We ran MACE-MPA-0 (machine-learned potential) on AgAuCu<sub>2</sub>Sn<sub>2</sub> (I4mm) (1 + 1 superlattice) and found that its formation energy is -0.02 eV/atom.
When RuNiSi2 (Pmn21) is calculated with PBE, the density is 6.894 g/cm³, the mean distance to the nearest neighbour is 2.353 Å, the lattice constant a is 3.049 Å, the lattice constant b is 5.463 Å, the lattice constant c is 6.245 Å and the mean distance from Ru to its 10 nearest neighbours is 2.596 Å.
We ran AM05 on CHf<sub>4</sub>N (I-4m2) and found that its formation energy is -1.06 eV/atom.
We ran HSEsol on a sheet of CoBr2 (two layers, parallel, Br over a deeper Br) and found that its net magnetic moment is 1.00 μB/atom.
We ran PET-OMat-S+D3(BJ) (machine-learned potential) on AsGa<sub>4</sub>PSb<sub>2</sub> (P-4m2) (1 + 1 superlattice) and found that its volume is 25.1 Å³/atom.
When AlAs<sub>2</sub>B<sub>4</sub>InP<sub>4</sub> (P-4m2) (2 + 2 superlattice) is calculated with PBEsol (remark: doubtful: the gap is so narrow that the bands may be crossed or inverted), the computed band gap is 0.04 eV.
We ran MS2 on an isolated sheet of CdCl<sub>2</sub> (cadmium chloride) (two layers, parallel, Cl over Cl) and found that its computed band gap is 4.32 eV.
When GeSiTe<sub>2</sub>Th<sub>2</sub> (P4/nmm) (2 + 2 superlattice) is calculated with PBEsol, the formation energy is -0.97 eV/atom.
We ran PBEsol on As<sub>4</sub>In<sub>6</sub>NP (Pmm2) (1 + 1 superlattice) and found that its bulk modulus is 64 GPa.
We ran revTPSS on MnNiSeTe (P3m1) (remark: doubtful) and found that its density of states within about 0.4 eV of the Fermi level is 0.431 states/eV per atom, its spin polarisation near the Fermi level is 35.14 % and its largest spin moment on one atom is 3.880 μB.
When Y3SiGeF (Pmm2) (1 + 1 superlattice) is calculated with PBEsol, the density of states within about 0.4 eV of the Fermi level is 0.655 states/eV per atom.
We ran GFN1-xTB (tight binding) on ordered Sn<sub>0.75</sub>Si<sub>0.125</sub>Ge<sub>0.125</sub> (P-4m2) (2 + 2 superlattice) and found that its volume is 30.8 Å³/atom.